First-principles data

## RhO(acac)(ads) on Rh(111), acac: acetylacetonate
rev-vdW-DF2 results
remark: this method missed its lab check
formation energy (against Rh(s), CH4(g), H2O(g) and H2(g)): 5.45 eV

## interstitial N2 molecule in InGaZnO4 (amorphous), EF = E_CBM, with respect to N2(g), site bordering a void, geometry at charge 0: N2 molecule, both N atoms without metal bonds
r2SCAN meta-GGA results
remark: a learned potential made the glass; not checked against measurements; without dispersion; one site in one model
formation energy (charge 0): 0.58 eV

## Ru(CO)2 adsorbed on Ru(0001) precovered with 3.9 N per nm², 1.02 nm² cell
r²SCAN+rVV10//rev-vdW-DF2 results
remark: the same calculation in rev-vdW-DF2 missed its lab check on clean surfaces; the search may have missed a lower arrangement of the layer
formation energy (against Ru(s), CH4(g), H2O(g) and H2(g)): 3.71 eV
change in adsorption energy from the clean surface (positive if weaker): 0.68 eV

## HCOO on Cl-precovered Mo(110) (8.9 Cl/nm²), periodic surface cell of 1.12 square nanometres
r²SCAN+rVV10//rev-vdW-DF2 results
remark: the same calculation in rev-vdW-DF2 missed its lab check on clean surfaces; the layer rearranges into a higher form than its reference, and a lower one may exist
formation energy (against H2O(g), CH4(g) and H2(g)): 1.69 eV
change in adsorption energy from the clean surface (positive if weaker): 1.80 eV

## N_O in amorphous In-Zn oxide (In:Zn = 5:1), O site with d(O–Zn) = 2.07 Å and d(O–In) = 2.16, 2.19, 2.33 Å in the defect-free cell, εF at CBM, μ = ½E(N2) and ½E(O2)
r2SCAN meta-GGA results
remark: a learned potential made the glass; not checked against measurements, and a related check on crystals missed; one site in one model
formation energy (charge -1): 4.41 eV

## CH3C(CH)O adsorbed on Ir(111)
r²SCAN+rVV10//rev-vdW-DF2 results
remark: the same calculation in rev-vdW-DF2 missed its lab check
formation energy (against CH4(g), H2O(g) and H2(g)): 2.37 eV